Computed values

## LaPt₂Sb₂Sr (space group P3̄m1)
r2SCAN+rVV10 results
heat of formation: -1.2 eV per atom